Calculated properties

When an O atom (bonded to 1 In and 2 Ga; 2.95 Å from the defect) at an O vacancy holding one H (charge +1; as H on metal; the missing O was bonded to 2 Ga and 1 Zn; nearest metals Ga at 1.8 Å, Zn at 2.0 Å, Ga at 2.8 Å, Zn at 3.3 Å and Ga at 3.5 Å) in In-Ga-Zn oxide (amorphous, 1:3:2 metal atomic ratio) is calculated with DFT (r2SCAN) (remark: such values missed their lab check; a learned potential made the glass; includes a lasting rearrangement of the glass), the nuclear quadrupole coupling constant C_Q of ¹⁷O is 5.34 MHz and the asymmetry parameter of the nuclear quadrupole interaction is 0.25.
We ran r²SCAN+rVV10 on the band of the rock of NH2 bonded to Hf and Si (mixed with the twist of NH2 bonded to Hf and Si; one mode per cell) at the reacting site before the step N-HfCl3* + N2H4 → N-HfCl2(NHNH2)* + HCl (earlier: HfCl4 binds at N-H and loses Cl as HCl) on β-Si3N4(0001) with 6.0 NH2 and 6.0 NH per nm² (1.5 nm² cell) (remark: less sure, as it couples to atoms that were held) and found that its contribution of the assigned motion to the band is 40 %.
We ran LAK on r²SCAN geometries on an O atom (bonded to 1 Ga and 2 Zn; 3.68 Å from the defect) at interstitial H (charge -1; as a hydroxyl; nearest metals Zn at 2.4 Å, Zn at 2.4 Å, Zn at 2.5 Å, Zn at 2.6 Å and Ga at 2.7 Å) in amorphous oxide of Ga and Zn in the atomic ratio 1:1 (remark: such values missed their lab check; a learned potential made the glass; metals trap two of the electrons; includes a lasting rearrangement of the glass) and found that its nuclear quadrupole coupling constant C_Q of ¹⁷O is 3.68 MHz.
We ran hybrid DFT (HSE06) on a cadmium-for-aluminum substitution (Cd_Al) in Al2SbAs (space group P-4m2, no. 115) (atomically ordered alloy) (remark: not converged with the cell's size; not checked against measurements) and found that its zero-phonon line energy E_ZPL for capture of an electron by the defect with charge 0 is 0.94 eV, its relaxation energy for electron capture in charge state 0 is 0.20 eV, its average phonon energy for electron capture in charge state 0 is 34 meV, its lower bound on the HR factor for electron capture at charge 0 is 6.1, its classical activation energy for non-radiative electron capture by a centre of charge 0 is 0.67 eV and its Eem (radiative e⁻ capture, initial charge 0) is 0.74 eV.
When the etch step (*O)SiF3 + HF(g) + HF(g) → *OH + HF(g) + SiF4(g) (HF breaking the last Si-O back bond, with a second HF as the proton's relay; once the site has reacted with 2 HF) on amorphous SiO2 with 1.4 free OH per nm² (at the Si that starts bonded to F at 1.56, F at 1.57, F at 1.58 and O at 1.59 Å, whose 1.59 Å bond breaks, 1.45 nm² cell) is calculated with r²SCAN+rVV10 (remark: one patch of a glass that a learned potential made; one site of one small amorphous model; the surface is metastable, as it has a lower form), the dipole moment change Δμz per cell (z pointing out of the surface, after minus before the step, any volatile product removed) is 0.41 e Å.
When one Sr atom on a free-standing pristine HfS2 monolayer with the octahedral 1T structure is calculated with rev-vdW-DF2 on r²SCAN+rVV10 geometries (remark: the same calculation in r2SCAN+rVV10 missed its lab check), the binding energy at the most stable site, relative to the free atom (positive = bound) is 3.39 eV.
We ran RPBE//rev-vdW-DF2 on CH2OH adsorbed on Ir(111) precovered with 2.5 Me-amd per nm² (1.61 nm² cell, Me-amd: N,N'-dimethylacetamidinate) (remark: the same calculation in rev-vdW-DF2 missed its lab check on clean surfaces) and found that its formation energy relative to CH4(g), H2O(g) and H2(g) is 1.89 eV.
When Ti substituting for Al at the coincidence interface of IrAl(110) with O-terminated α-quartz SiO2(0001) (substituting for Al 1.0 Å from the interface plane, one solute atom per 1.27 nm², matched at 10:6 surface cells, rotated by 0°, SiO2 strained by 1.4% and -0.6%) is calculated with DFT (r2SCAN) (remark: not checked against measurements; an idealized interface, with no sites tried inside the SiO2; the partner has distorted; the host has moments that may be an artifact), the bulk-to-segregation-site energy difference for the solute, substitutional in bulk IrAl as reference (negative = exothermic segregation) is -0.92 eV.
We ran DFT (r2SCAN) on a Ga atom (bonded to 4 O; 3.32 Å from the defect) at an O vacancy holding two H (charge 0; as two H on metals; the missing O was bonded to 3 In and 1 Ga; nearest metals In at 1.9 Å, In at 2.1 Å, Ga at 2.4 Å, In at 2.5 Å and In at 3.9 Å) in amorphous oxide of In and Ga in the atomic ratio 1:1 (remark: not checked against measurements; a learned potential made the glass; with the core hole its sign may differ) and found that its Ga 1s binding energy shift in the initial-state approximation, relative to the Ga mean in the pristine film is 0.20 eV and its initial-state Ga 1s core-level binding energy shift relative to the same atom in the defect-free structure is 0.06 eV.
We ran LAK on r²SCAN geometries on a Zn atom (bonded to 5 O at 2.00 to 2.25 Å) in In-Ga-Zn oxide (amorphous, 2:1:3 metal atomic ratio) (defect-free, melt-quenched sample 6) (remark: such values missed their lab check; a learned potential made the glass) and found that its C_Q(⁶⁷Zn) is 18.8 MHz.
When Co on La's site in hexagonal La2O3 (space group P-3m1) (charge +3, spin 5/2, about Cs symmetry, nucleus: La with 6 O at 2.33 to 2.63 Å, 3.56 Å from the atom with the most spin) is calculated with PBEsol on HSE06 geometries (remark: a lower, rearranged state exists; not a gapped ground state in this method), the integrated spin magnetization in the atom's Voronoi volume is 0.007 electrons.
When one Zr atom on a substrate-free 1H-MoSe2 single layer with an isolated Se vacancy in the upper atomic plane of Se is calculated with HSE06+rVV10 on r²SCAN+rVV10 geometries (remark: not checked against measurements; from below, a trap on the path costs more to leave; the highest hop lies on one face, not in the crossing; assumes that the spin changes freely), the ΔE‡ for downward passage through the sheet, relative to the landing site on the upper face is 4.30 eV and the energy barrier for penetration through the sheet from below, measured from the landing site is 0.62 eV.
When a silver-for-gallium substitution (Ag_Ga) in GaAs (charge -1, spin 1/2, about C1 symmetry, nucleus: Ga with 4 As at 2.43 to 2.47 Å, 2.43 Å from the atom with the most spin) is calculated with r²SCAN on HSE06 geometries (remark: sensitive to the k-mesh), the integrated spin magnetization in the atom's Voronoi volume is 0.008 electrons.
When CH3* on acac-precovered Al-terminated RuAl(100) (2.5 acac per nm²) (1.61 nm² cell, acac: acetylacetonate) is calculated with optB88-vdW//rev-vdW-DF2 (remark: the same calculation in rev-vdW-DF2 missed its lab check on clean surfaces; the clean surface's cell may differ in width), the E_ads − E_ads(clean surface), positive if weaker is 0.01 eV.
When monoclinic (P21/c) ZrO2 with Ca on 6.25% of the cation sites and Nb on 12.5% of the cation sites (stress-free, one quasi-random Zr26Nb4Ca2O64 cell) is calculated with hybrid DFT (HSE06), the mean strain-clamped static permittivity, electronic plus ionic is 20.7, the lowest principal static dielectric constant at constant strain is 16.9, the intermediate principal component of the static permittivity tensor (clamped) is 21.6 and the highest principal static relative permittivity at constant strain is 23.7.
When migration of the bromine interstitial in Ti5Si3 (space group P63/mcm, no. 193) (along the fastest direction [001], p(Br2) = 1 bar, assuming a dilute solution and no compound formation) is calculated with PBEsol + harmonic transition-state theory on rescaled r²SCAN geometries and vibrations (remark: not checked against measurements; one saddle of the network is mostly a move of host atoms, with an assumed prefactor), the common logarithm of the permeability coefficient in atoms per metre per second at 800 °C is 6.3.
We ran hybrid DFT (HSE06) on interstitial F in an amorphous HfO2/amorphous SiO2 stack between TiN(001) electrodes with 1.7 extra O per nm² (11.1 Å from the electrode's outer plane at interface 1 (with the amorphous HfO2) and 1.1 Å from the boundary between the oxides, in the amorphous HfO2, 8.6×10¹³ per cm²) (remark: one site in one model) and found that its number of electrons transferred from the defect to the electrode (Bader) is -0.52, its shortest bond length of the F atom, to Hf is 2.130 angstrom and its Q_Bader(F) is -0.78 e.
When a surface Ga atom (bonded to 4 O; 0.7 Å below the adsorbate-free surface's top heavy atom) beside reacted AsH3 (split into AsH2 (on Ga) and H (on O)) on clean β-Ga2O3(010) slab (adsorbate coverage of 0.73 per nm²) is calculated with r²SCAN on r²SCAN+rVV10 geometries (remark: the surface is metastable, as it has a lower form; other products may be lower), the ground-state QTAIM charge of Ga is 1.87 e and the Bader charge of Ga with the core hole (hole charge included) is 2.23 e.
When a silver-for-germanium substitution (Ag_Ge) in alpha-quartz GeO2 is calculated with DD-RSH-CAM, the dNN(Ag–O) at q = +4 is 2.08 angstrom, the off-center distance of the Ag dopant, charge state +4 is 1.98 angstrom, the dNN(Ag–O) at q = +3 is 2.19 angstrom, the off-center distance of the Ag dopant, charge state +3 is 1.89 angstrom, the dNN(Ag–O) at q = +2 is 1.96 angstrom and the off-center distance of the Ag dopant, charge state +2 is 1.73 angstrom.
When a Ga atom (bonded to 5 O at 1.87 to 2.05 Å) in amorphous Ga-Zn oxide (Ga:Zn = 5:1) (defect-free, quenched sample 3) is calculated with LAK on r²SCAN geometries (remark: such values missed their lab check; a learned potential made the glass), the C_Q(⁷¹Ga) is 22.8 MHz.
When the band of the symmetric C-H stretch of CH3 bonded to Ge (one mode per cell) at the reacting site after the step SiH3CH3(g) → SiH3* + CH3* (at neighbouring atoms of two dimers in one row (bare Ge and bare Ge)) on (2×1) Si(001) with H termination everywhere else (A_cell = 2.4 nm²) is calculated with r²SCAN+rVV10 (remark: not checked against measurements; the product may have lower forms), the absolute IR intensity A per cell (E-field perpendicular to the surface) is 3.1 km/mol.
We ran LAK on r²SCAN geometries on an O atom (bonded to 3 Ga; 2.22 Å from the defect) at an O vacancy with one H 2.6 Å away (charge -1; as H on metal; the missing O was bonded to 3 Ga; the metals nearest to the vacant site are Ga at 1.4 Å, Ga at 1.6 Å, Ga at 2.2 Å, Ga at 3.4 Å and Zn at 3.4 Å) in amorphous oxide of Ga and Zn in the atomic ratio 2:1 (remark: such values missed their lab check; a learned potential made the glass; metals trap two of the electrons) and found that its nuclear quadrupole coupling constant C_Q of ¹⁷O is 5.78 MHz.
When an O atom (bonded to 2 Ga and 1 Zn; 2.62 Å from the defect) at an O vacancy holding two H (charge 0; as two H on metals; the missing O was bonded to 2 Ga and 1 Zn; nearest metals Ga at 1.8 Å, Ga at 2.4 Å, Zn at 2.6 Å, Ga at 3.0 Å and Ga at 3.6 Å) in In-Ga-Zn oxide (amorphous, 1:4:1 metal atomic ratio) is calculated with DFT (r2SCAN) (remark: such values missed their lab check; a learned potential made the glass; includes a lasting rearrangement of the glass), the nuclear quadrupole coupling constant C_Q of ¹⁷O is 5.54 MHz and the asymmetry parameter of the nuclear quadrupole interaction is 0.36.
When a C dangling bond (backed by three Si, a C adatom over a second-layer C) with added H near the interface of nitrided SiO2 on the polar faces of 4H-SiC (0.4 Å into the amorphous SiO2 from interface 1, the Si face, (0001), of 4H-SiC against nitrided SiO2) is calculated with hybrid DFT (HSE06) (remark: one site in one model; a lower structure may be missing; this method missed its lab check), the energy gained by moving H from an interstitial site 4.9 Å into 4H-SiC to the bound site, EF at the gap centre of 4H-SiC is 3.58 eV and the H trapping energy relative to the H interstitial 4.9 Å into 4H-SiC (positive = bound), EF = EC of 4H-SiC is 3.40 eV.